Calculated properties

Q: What does r2SCAN meta-GGA give for FeCo2Ge6 (iron cobalt germanide) [P-3m1]?
A: The maximum local magnetic moment is 2.20 Bohr magnetons, the μ_0M_s is 0.00 T, the magnitude of the spin polarisation P at the Fermi energy is 0.0 % and the energy of the lowest non-ferromagnetic order relative to the ferromagnetic state is -28.8 meV per magnetic atom.

Q: What does DFT (PBEsol) give for ScHf2TiN5 (scandium hafnium titanium nitride) [Cm]?
A: The net spin moment is 0.00 Bohr magnetons per atom.

Q: What does a learned potential, in random cells that it relaxed and DFT didn't give for the Y-Sc-Pt compound YScPt2 [Pmn2_1] (pair: Sc Y)?
A: The MLFF-predicted energy of ordering for MLFF-relaxed structures not relaxed in DFT is 18 meV per atom.

Task: estimate the HSE06 hybrid DFT result for NaNb6O15F [Amm2].
Answer: calculated smallest direct gap 3.74 eV, crystal density 4.75 g/cm3 and formation energy ΔEcp relative to the most competing phases 60 meV per atom

Q: What does DFT (PBE) give for ErIr2Si2 [P4/nmm] (remark: 4f moments left out)?
A: The net spin moment is 0.00 Bohr magnetons per atom.

Task: estimate the r²SCAN+rVV10 result for RbY2SbS5 [C2/m].
Answer: average volume per atom 26.8 Å3/atom

Q: What does r²SCAN+U give for CeSnF7 [P21]?
A: The crystal density is 4.38 g/cm3 and the formation energy ΔEcp relative to the most competing phases is 6 meV per atom.

Task: estimate the r2SCAN meta-GGA result for the Li-Ni-Ga compound Li2NiGa [F-43m].
Answer: average volume per atom 12.4 Å3/atom

Q: What does r2SCAN meta-GGA give for ZnSrSbF [P4/nmm]?
A: The formation energy per atom is -1.98 eV atom⁻¹.

Task: estimate the r²SCAN+rVV10 result for RbTl4F5 (rubidium thallium fluoride) [I4/m].
Answer: average volume per atom 21.2 Å3/atom

Task: estimate the r²SCAN+rVV10 result for AcN [Pnma].
Answer: calculated energy band gap 0.26 eV

Q: What does HSE06 hybrid DFT give for H2Br3 [P-1]?
A: The calculated energy band gap is 3.39 eV.